YVZr2 (space group P3m1, trigonal) by MACE-MPA-0 (machine-learned potential) => lowest zone-center optical phonon frequency (negative if imaginary) -29.68 1/cm
LiSbS2 (space group R3m, rhombohedral) by DFT (PBEsol) => volume 24.5 A^3/atom
ordered CoSi0.5Ge0.5 (space group Pmc21, orthorhombic) by SevenNet-0 (machine-learned potential) => volume 12.5 A^3/atom
MnFe2CoNi8 (space group Pmm2, orthorhombic), +1.6% biaxial strain parallel to (010) by DFT (PBE) => longest Co bond length in the first coordination shell 2.580 Å, perpendicular strain ε⊥ along the (010) normal -1.745 %
Mg3Bi (space group Pm-3m, cubic) by rSCAN (remark: doubtful) => mean carrier speed at the Fermi energy 10.34 10⁵ m/s
Tl3BiCl6 (space group Fm-3m) by DFT (LDA) => electron band mass 0.58 mₑ
CuPt-ordered GaP0.5As0.5 by PET-MAD-S 1.6 (machine-learned potential) => bulk modulus 70 GPa
BST50 (space group Fm-3m, cubic), +1.5% biaxial strain parallel to (110) by PET-OMat-S+D3(BJ) (machine-learned potential) => E_strain 6.159 meV per atom, half-trace of the in-plane stress tensor (compression negative) 5.136 GPa
Co2Ni3Cu2 (space group R3m), -2% biaxial strain in the (0001) plane by DFT (PBE) => volume 10.9 A^3/atom
Sc7AlN8 (space group Fmm2) by MACE-MPA-0+D3(BJ) (machine-learned potential) (remark: without LO-TO splitting) => maximum zone-center phonon frequency (no LO-TO splitting) 583 1/cm
Ga2PC2 (space group I4/mmm, tetragonal), at the lattice parameters of Ga2BC2 by DFT (PBE) => density of electronic states g(E) within roughly 0.2 eV on either side of the Fermi level 0.263 states/eV per atom
Ga5AlP6 (space group Cm) by revPBE => electron band mass 0.18 mₑ
MnMoN2 (space group P-6m2, hexagonal), at 6 gigapascals by HSEsol => theoretical energy gap 0.00 eV
Ta4Ru2N3 (space group C2/m, monoclinic) by MACE-MPA-0 (machine-learned potential) => formation energy from the elements -0.63 eV per atom
In3AsSb2 (space group Imm2), +1.5% uniaxial strain along [100] by MACE-MPA-0 (machine-learned potential) => volume 34.1 A^3/atom
ordered Ge0.25Si0.75 (space group P3m1, trigonal) by GFN1-xTB (tight binding) => lowest zone-center optical phonon frequency (negative if imaginary) 76.74 1/cm
SnPb4SeTe4 (space group R3m) by DFT (PBEsol) => mass density 8.002 g/cm3, ⟨dNN⟩ 3.149 Å, lattice parameter a 4.485 Å, lattice constant c 54.93 Å, mean Pb-site bond distance (CN = 6) 3.179 Å
ordered Sn0.125Si0.875C (space group P3m1, trigonal), +6.75% shear deformation between [11-20] and [0001] by GFN1-xTB (tight binding) => hole effective mass (harmonic mean over directions) 1.448 mₑ, E_strain 16.13 meV per atom, stress in shear 6.643 GPa
CSi2O6 (space group C222, orthorhombic) by SevenNet-l3i5 (machine-learned potential) => volume 11.8 A^3/atom
Ga2TeSe, sheet, +1% biaxial strain in its plane by hybrid DFT (HSE06) => theoretical energy gap 1.97 eV
orthorhombic ruthenium diboride, +2.4% biaxial strain in (001), no Poisson relaxation by DFT (r2SCAN) (remark: without LO-TO splitting) => maximum zone-center phonon frequency (no LO-TO splitting) 750 1/cm
PbGeCO (space group P3m1, trigonal) by optB88-vdW => volume 17.0 A^3/atom
SnSiC2 (space group P3m1) by PET-MAD-S 1.6 (machine-learned potential) => second-order elastic constant C44 101.0 GPa, νH 0.216, Vickers hardness (empirical model) 18.36 GPa, polycrystalline longitudinal elastic wave velocity vl 7.895 km/s, polycrystalline transverse sound velocity 4.750 km/s, θD from elastic constants 662.4 K
Sr2ZrTaO6 (space group P4/mmm, tetragonal) by MACE-MPA-0 (machine-learned potential) => second-order elastic constant C44 57.90 GPa, νH 0.300, polycrystalline longitudinal elastic wave velocity vl 6.385 km/s, polycrystalline transverse sound velocity 3.415 km/s, θD from elastic constants 470.8 K
ordered Mg0.4Zn0.6O (space group Cm, monoclinic) by SCAN (remark: doubtful) => hole effective mass (harmonic mean over directions) 0.832 mₑ
WSeTe, 2D slab by optB88-vdW => lowest zone-center optical phonon frequency (negative if imaginary) 134.1 1/cm
ordered Si2.5Ge0.5Sb4 (space group Pm, monoclinic) by DFT (LDA) (remark: doubtful) => density of electronic states g(E) within roughly 0.4 eV on either side of the Fermi level 0.289 states/eV per atom
GaTaC2 (space group P63mc, hexagonal) by PET-OMat-S (machine-learned potential) => second-order elastic constant C44 40.69 GPa, νH 0.336, polycrystalline longitudinal elastic wave velocity vl 5.232 km/s, polycrystalline transverse sound velocity 2.599 km/s, θD from elastic constants 362.0 K
FeCoB (space group Fmmm) by DFT (r2SCAN) => density of electronic states g(E) within roughly 0.2 eV on either side of the Fermi level 0.518 states/eV per atom, degree of spin polarisation around EF -58.06 %, maximum local spin moment 2.443 Bohr magnetons
Ge3Si3N8 (space group Pm), -0.8% biaxial strain in the (010) plane by DFT (PBEsol) => electron band mass 0.37 mₑ
Hf2CoPt3Si4 (space group C222) by PET-OMat-S (machine-learned potential) => bulk modulus 183 GPa
PbCd2S3 (space group Cc, monoclinic), -1.2% axial strain in the [010] direction by RPBE (remark: doubtful) => hole effective mass (harmonic mean over directions) 1.076 mₑ